DFT results

An O atom (bonded to 2 In and 1 Zn at 1.93 to 2.06 Å) in amorphous InGaZnO4 of low density (5.53 g/cm³) (defect-free, quenched sample 6) was studied in HSE06 on r2SCAN geometries (remark: such values missed their lab check; a learned potential made the glass), where its ¹⁷O quadrupole coupling constant (C_Q) equals 5.62 MHz. Within harmonic transition-state theory on r2SCAN+rVV10//rev-vdW-DF2, the reaction TiF3* → TiF2* + F* on Si-terminated C49-TiSi2(021) (axes a < c < b) (remark: the same calculation in rev-vdW-DF2 missed its lab check on barriers; the surface itself rearranges) is found to have a log10 k_fwd (s⁻¹) at 200 °C of 4.7, a log10 k_fwd (s⁻¹) at 300 °C of 6.2, a log10 k_fwd (s⁻¹) at 400 °C of 7.2 and a log10 of the backward rate constant in site⁻¹ s⁻¹ at 300 °C and unit coverages of 8.1. Within PBEsol on rescaled r2SCAN geometries, an unsupported Ø 1.24 nm nanowire with [0001] axial orientation, made of hexagonal Os (P63/mmc) (periodic cell of 37 atoms, current parallel to the wire, at 300 K) (remark: not checked against measurements; functionals differ widely on its moments; the k-mesh may miscount a channel) is found to have a G_ball of 14.0 G₀, a specific ballistic conductance G_b/A of 0.910 ×10¹⁵ S/m², a conductance per unit cross section relative to bulk in the ballistic limit of 0.630, a relative conductivity σ/σ_bulk (constant-τ approximation, same τ for both) of 0.199 and a majority-spin ballistic conductance fraction G_maj/(G_maj + G_min) of 49 %. Within PBEsol ΔSCF on r2SCAN+rVV10 geometries, a C atom (bonded to 2 H and 2 C; C-C 1.52 to 1.53 Å) of intact adsorbed BuPO3H2 on HfO2(-111) (monoclinic, hydroxylated, 2.3 terminal OH nm⁻² + 2.3 bridging OH nm⁻²) (areal coverage of 0.76 per square nanometer) (remark: its lab check passed, but had no case like this; at best metastable, as a reacted form is lower) is found to have a C 1s BE (vs. E_vac of the adsorbate-free surface, one-point calibration to experiment) of 289.63 eV. Within r2SCAN+rVV10, an anatase TiO2 supercell of 8 formula units with 1 Sr and 2 Ta substituting for Ti (most stable arrangement identified, P1 cell fully relaxed at 0 GPa, ideal anatase axis convention with a ≤ b) (remark: not checked against measurements) is found to have a unit-cell dimension a of 3.778 Å, a b lattice parameter of 3.810 Å, a cell parameter along the c axis of 10.566 Å, a cell volume per formula unit of 38.00 Å³ and a maximum deviation from 90° of the angles between lattice vectors of 1.4 °. Within rev-vdW-DF2//r2SCAN+rVV10, the reaction Si2H6(g) + H* → Si2H5* + H2(g) (exchange with a surface group; the molecule's Si atom gives one of its own H atoms to the leaving group, and takes the surface's) at a surface Si atom that is rebonded to a step on H-covered Si(001)-2×1 with rebonded SB steps (4.73 nm² cell) (remark: not checked against measurements) is found to have an adsorption energy of the reactant before it reacts (negative values mean binding) of -0.39 eV, a reaction energy with both reactants and products at infinite separation of -0.36 eV, an energy of reaction from isolated reactants to adsorbed products, before any product desorbs of -0.42 eV and a desorption energy of the gaseous product of 0.06 eV. Within harmonic transition-state theory on rev-vdW-DF2, the bond scission of adsorbed BN(CH3)2 that gives N(CH3)2* and B* on tungsten (110) (remark: this method missed its lab check on barriers) is found to have a log10 k_fwd (s⁻¹) at 200 °C of -0.5, a log10 k_fwd (s⁻¹) at 300 °C of 1.9, a log10 k_fwd (s⁻¹) at 400 °C of 3.5 and a log10 of the backward rate constant in site⁻¹ s⁻¹ at 300 °C and unit coverages of 5.5. Within HSE06 on r2SCAN geometries, one Sb interstitial in FSG (SiOF) with 7% F (charge state +1, E_F at midgap, averaged over the lowest-energy site of each cell) (remark: not checked against measurements; the glass is a bond-switching model) is found to have a solution energy (atomic Sb reference) of 0.50 eV.